First-principles data

TiGeSi2N4O2 (P1) | SevenNet-0 (machine-learned potential) (remark: doubtful: the cell and its end members may not have kept one structure) | E_mix (ref. GeSiN2O and TiSiN2O, both Cm) 16.84 meV/atom